{"formula": "•Si≡(Ge,O,Si) dangling bond near the interface of the HfO2/SiO2/Si0.75Ge0.25(001) stack with the Si0.75Ge0.25 strained to Si", "case": "0.6 Å into the Si0.75Ge0.25 from interface 1, the upper (001) face of Si0.75Ge0.25 against SiO2, total charge 0, reaction: Si• + H2 → Si-H + H", "xc": "RPBE", "remark": "one path at one site in one model; the same calculation in HSE06 missed its lab check", "reaction energy from separated reactants to separated products [eV]": 1.28}
{"formula": "Ga dangling-bond centre with two As and one O neighbours near the interface of Al2O3 and cation-terminated In0.5Ga0.5As(001)", "case": "0.5 Å into the In0.5Ga0.5As from interface 1, the upper cation-terminated (001) face of In0.5Ga0.5As against Al2O3, total charge 0, reaction: Ga• + H2 → Ga-H + H", "xc": "HSE", "remark": "one path at one site in one model; not checked against measurements", "reaction energy from separated reactants to separated products [eV]": 1.47}